According to PET-OMat-S (machine-learned potential), WV$_3$O$_8$ (space group P2/m) (under +2.4% shear between [010] and [001]) (remark: doubtful: it relaxed to a cell whose proportions differ from the given one's by over 8%) has an E(ε) − E(0) of 1.973 meV/atom and a τ of 2.443 GPa. At the r2SCAN level, PtCu$_3$ (space group P4/nmm) (+2.4% biaxial strain parallel to (001), zero out-of-plane strain) (remark: doubtful) shows an E(ε) − E(0) of 15.98 meV/atom. According to rVV10, LaCoGe (space group P4/nmm) ((001)-plane biaxial strain: -0.75%) (remark: doubtful) has an E(ε) − E(0) of 0.958 meV/atom. According to PBEsol, Ag2GeTe3 (space group Cmc21) (-1.5% biaxial strain in the (100) plane) has an E(ε) − E(0) of 3.080 meV/atom and a direction-averaged in-plane stress σ$_{ip}$ (positive for tension) of -1.056 GPa. At the PET-OMat-S (machine-learned potential) level, V10CuAu (space group C2/m) (+3% shear strain between [010] and [100]) shows an E(ε) − E(0) of 2.446 meV/atom and a τ of 1.931 GPa. According to MACE-MPA-0 (machine-learned potential), Nb$_5$B$_6$ (space group Cmmm) ((001)-plane biaxial strain: +0.5%) has an E(ε) − E(0) of 1.035 meV/atom and a direction-averaged in-plane stress σ$_{ip}$ (positive for tension) of 3.017 GPa. According to PET-OMat-S+D3(BJ) (machine-learned potential), RuBi$_4$Br$_2$ (space group I4/m) (+3% biaxial strain parallel to (110), zero out-of-plane strain) has an E(ε) − E(0) of 5.522 meV/atom and a direction-averaged in-plane stress σ$_{ip}$ (positive for tension) of 0.766 GPa. At the PBEsol level, roquesite (copper indium sulfide) (+1% axial strain in the [100] direction) shows an E(ε) − E(0) of 0.261 meV/atom and a uniaxial stress σ (positive in tension) of 0.446 GPa.